With r2SCAN+rVV10, we obtain for the reaction WCl5 → WCl4* + Cl* on amorphous HfO2 with 6.7 OH/nm² (cell footprint 1.19 nm²) (remark: one patch of a glass that a learned potential made; other bonds change too) a d_TS(W–O) of the bond formed in the reaction of 1.76 Å, a d_TS(Cl–Hf) of the bond formed in the reaction of 3.43 Å, a W–Cl separation at the saddle point for the bond that breaks of 2.66 Å, a TS imaginary frequency (lower bound) of 46 cm⁻¹ and a ΔE_ZPE of the transition state with respect to the isolated reactants of 0.05 eV. With r2SCAN+rVV10, we obtain for the reaction WF6 → WF5* + F* on amorphous Al2O3 with 7.2 OH/nm² (cell footprint 1.11 nm²) (remark: one patch of a glass that a learned potential made; other bonds change too; the saddle may be that of another motion; the slab has a lower form) a d_TS(W–O) of the bond formed in the reaction of 1.77 Å, a d_TS(F–Al) of the bond formed in the reaction of 1.85 Å, a W–F separation at the saddle point for the bond that breaks of 3.06 Å and a TS imaginary frequency (lower bound) of 25 cm⁻¹.